Computed values

Task: estimate the r²SCAN-D4/SMD//B3LYP-D4 result for ZrO2 etching in water (cluster Zr(OH)3-OZr(OH)3, Zr-O bond broken by 2 HF) (3 further explicit waters, etchant at 1 mol/L, its parts already together, a path on which the metal first binds the new group) (remark: this method missed its lab check; includes the metal's uptake of water; the metal may hold too few waters; forms with a further bridge, which can be much lower, were left out).
Answer: ΔG of INT3 vs. separated reactants (bond intact, new ligand other than H2O on the metal, 25 °C) -132.9 kJ mol⁻¹, relative Gibbs energy of TS4 (Zr-O bond breaking, 25 °C, separated reactants set to zero) -126.3 kJ mol⁻¹ and relative free energy of the product complex (PC) at 25 °C, with the sum of the isolated reactants set to zero -131.5 kJ mol⁻¹

Task: estimate the LAK on r²SCAN geometries result for an O atom (bonded to 3 In and 1 Zn; 2.58 Å from the defect) at an O vacancy holding one H (charge -1; as H on metal; the missing O was bonded to 3 In; nearest metals In at 1.9 Å, In at 2.2 Å, In at 2.4 Å, In at 2.5 Å and Ga at 3.6 Å) in In-Ga-Zn oxide (amorphous, 5:1:6 metal atomic ratio) (remark: such values missed their lab check; a learned potential made the glass; it may ionize in a larger cell; metals trap two of the electrons, and in HSE06 such forms are almost never as stable as charge +1; includes a lasting rearrangement of the glass).
Answer: ¹⁷O C_Q -2.07 MHz

Task: estimate the transition-state theory on r²SCAN+rVV10 result for the reaction HfCl4 → HfCl3* + Cl* at a full inhibitor layer of ethanol (bound by EtOH → C2H5O* + ½ H2; 4.7 per nm²) on clean Cu(111) (1.48 nm² cell, gas at 10 Pa) (remark: not checked against measurements; from a constrained structure, not a true saddle; includes a rearrangement of the surface; the inhibitors move aside, over an unknown barrier; the top may be a constrained point on the way into the layer; with estimated vibrations).
Answer: Arrhenius Ea of the reaction from the adsorbed state at 250 °C 0.33 eV, log10 of the attempt frequency for reaction from the adsorbed state in s⁻¹ at 250 °C 14.0, log10 k_fwd (k_fwd in s⁻¹, adsorbed reactant) at 250 °C 10.8, base-10 logarithm of the reverse rate coefficient in s⁻¹ at 250 °C -11.1 and decadic logarithm of the reaction probability per incident molecule at 250 °C -3.2

Task: estimate the LAK on r²SCAN geometries result for an O atom (bonded to 1 In and 3 Zn at 1.99 to 2.11 Å) in In-Ga-Zn oxide (amorphous, 1:3:2 metal atomic ratio) (defect-free, quenched sample 5) (remark: such values missed their lab check; a learned potential made the glass).
Answer: ¹⁷O C_Q -2.39 MHz

Q: What does r²SCAN+rVV10 give for the reaction Si-CH3 + H2O → Si-OH + CH4 of one molecule with one Si-CH3 bond in organosilicate glass (SiCOH) with two methyl groups to three Si (modelled as Si27C18O45H54) (at one 1.84 Å bond picked for a low product, with the attacked Si bonded to 3 O and 1 C, and the leaving C to 3 H and 1 Si at angles of 107°, 112° and 113° to the bond, with the molecule beside it, before it reacts) (remark: the glass is a bond-switching model)?
A: The Bader charge on the attacked Si atom is 3.15 e, the leaving C Bader charge is -0.78 e, the Bader charge on the O atom of the molecule is -1.23 e and the Bader charge on the transferred H atom is 0.62 e.

Task: estimate the DD-PBE0 result for O interstitial in an amorphous In-Ga mixed oxide (In:Ga = 2:1 by moles of metal) (at a site where it rests at charge 0 as a peroxide ion, with O bonded to In at 2.12 Å, In at 2.19 Å, and O bonded to In at 2.22 Å, In at 2.25 Å, In at 2.35 Å, Fermi level at the conduction band minimum, against ½O2) (remark: a learned potential made the glass; not checked against measurements, and a related check on crystals missed; a single hole may be bound too weakly; one site in one model).
Answer: formation energy in charge state -1 0.47 eV

Task: estimate the r²SCAN result for a free-standing 1.28 nm thick (100) film of NiSi (space group Pnma) (20 atomic layers, both faces Si-terminated and cut 0.87 Å above the next Ni layer, 300 K, current along [010], by projection on atomic spheres).
Answer: proportion of the total ballistic conductance G_bal in atomic plane 7 from the top (a plane of nickel) 7.3 %, proportion of the total ballistic conductance G_bal in atomic plane 8 from the top (a plane of silicon) 1.5 %, proportion of the total ballistic conductance G_bal in atomic plane 9 from the top (a plane of silicon) 1.4 % and proportion of the total ballistic conductance G_bal in atomic plane 10 from the top (a plane of nickel) 5.9 %

Task: estimate the ωB97M-V without VV10//ωB97X-D3(BJ) result for gaseous CuCp(NH3) (name: ammine(cyclopentadienyl)copper).
Answer: μ 6.42 D

Q: What does B2GP-PLYP-D3(BJ)//ωB97X-D3(BJ) give for the gas-phase ion-pair formation e⁻ + SiF3(OPh) → SiF3⁻ + OPh⁺ + e⁻ (remark: not checked against measurements)?
A: The thermodynamic threshold (T = 0 K) is 10.80 eV.

Q: What does HSE06+D3(BJ) give for a •O=Al2 center near the interface of a-Al2O3 with single-layer MoS2 (1.2 Å into the amorphous Al2O3 from interface 1) (remark: one site in one model; the defect moves or rebonds away from this site; its depth differs with its charge)?
A: The net spin magnetic moment in charge state +1 is 0.00 μ_B, the d_min of the O atom (bond to S, q = +1) is 1.514 Å and the IAO-based partial atomic charge on O at total charge +1 is -0.79 e.

Q: What does optB88-vdW//r²SCAN+rVV10 give for the reaction O-H* + HfCp2Cl2 → O-Hf(C5H5)2Cl* + HCl (HfCp2Cl2 = dichlorobis(cyclopentadienyl)hafnium) at a full inhibitor layer of butanethiol (bound by BuSH + OH* → C4H9S* + H2O; 3.3 per nm²) on amorphous HfO2 with 6.7 OH per 100 Å² of surface (1.19 nm² cell) (remark: not checked against measurements; a surface atom is drawn up, over an unknown barrier; one patch of a glass that a learned potential made)?
A: The reaction energy from the separated reactants to the separated products is 0.96 eV.

Task: estimate the r²SCAN result for an O atom (bonded to 2 Ga and 1 Zn; 2.94 Å from the defect) at an O vacancy (charge 0; the missing O was bonded to 2 In and 1 Ga; nearest metals In at 1.9 Å, In at 1.9 Å, Ga at 3.0 Å, In at 3.1 Å and Ga at 3.5 Å) in amorphous form of InGaZnO4 (remark: not checked against measurements; a learned potential made the glass; with the core hole its sign may differ).
Answer: initial-state O 1s core-level binding energy shift relative to the O average in the defect-free film 0.61 eV and O 1s binding energy shift in the initial-state approximation, relative to the same atom without the defect 0.51 eV

Q: What does r²SCAN give for an O atom (bonded to 3 Ga; 3.47 Å from the defect) at interstitial H (charge -1; as H on metal; nearest metals Ga at 1.5 Å, Ga at 2.3 Å, Ga at 3.0 Å, Ga at 3.4 Å and Ga at 3.5 Å) in amorphous Ga2O3 (remark: such values missed their lab check; a learned potential made the glass; usually not the lowest form at this charge; includes a lasting rearrangement of the glass)?
A: The ¹⁷O C_Q is 6.11 MHz and the EFG asymmetry parameter η is 0.43.

Task: estimate the PBEsol on HSE06 geometries result for substitutional Au on the Si site in beta-trisilicon tetranitride (charge -2, spin 1/2, about C1 symmetry, nucleus: N with 3 Si at 1.72 to 1.75 Å, 4.65 Å from the atom with the most spin).
Answer: ¹⁴N Fermi contact hyperfine constant 5.01 MHz, ¹⁴N dipolar HFCC A_dip (A∥ = A_iso + 2A_dip) 1.33 MHz, CQ(¹⁴N) -2.09 MHz and ∫(ρ↑ − ρ↓) dV over the atom's Voronoi cell 0.026 electrons

Task: estimate the r²SCAN+rVV10 result for Ca and Si co-doped wurtzite AlN (12.5% and 12.5% of cation sites, respectively) (stress-free, one quasi-random Al36Ca6Si6N48 cell).
Answer: volume per cation 21.89 Å³, c/a 1.595 and internal parameter u averaged over the cell 0.3829

Task: estimate the r²SCAN+rVV10 result for the reaction AlHMe2 → AlMe2* + H* (dissociative adsorption) on clean Ir(111) (1.02 nm² cell) (remark: the saddle covers only a later part of the step; the saddle may be that of another motion).
Answer: Bader charge on the reacting Ir atom in the transition state -0.38 e, Bader charge on the reacting Al atom in the transition state 2.25 e and Bader charge on the reacting H atom in the transition state -0.22 e